DFT results

PBEsol on HSE06 geometries predicts that arsenic at the nitrogen position paired with boron at the gallium position (As_N–B_Ga) in wurtzite gallium nitride (charge +1, spin 1/2, about Cs symmetry, nucleus: Ga with 3 N at 1.92 to 1.93 Å and 1 As at 2.31 Å, 2.31 Å from the atom with the most spin, mean of 2 alike) (remark: the isotropic part lacks core polarization) has an isotropic ⁶⁹Ga hyperfine coupling a of -22.1 MHz and an axial ⁶⁹Ga hyperfine coupling b (A∥ = a + 2b) of 3.90 MHz.

HSE06 gives chlorine at the oxygen position paired with lithium at the gallium position (Cl_O–Li_Ga) in beta-gallium oxide (charge 0, spin 1/2, on the Ga site with 4 O at a mean 1.84 Å and the O site with 3 Ga at a mean 1.91 Å, about C1 symmetry, nucleus: Ga with 4 O at 1.83 to 1.86 Å, 3.28 Å from the atom with the most spin) (remark: the isotropic part lacks core polarization) an isotropic ⁶⁹Ga hyperfine coupling a of -19.1 MHz and an axial ⁶⁹Ga hyperfine coupling b (A∥ = a + 2b) of 0.47 MHz.